vdW-DF2 run on tricarbonyl(1,3-cyclohexadiene)ruthenium adsorbed on bare θ-TaN(0001), ending in Ta, molecular adsorbate, areal density 1.12 nm⁻² (remark: the surface is metastable, as it has a lower form) finished: shortest interfacial C-Ta bond, adsorbate C to substrate Ta = 2.19 Å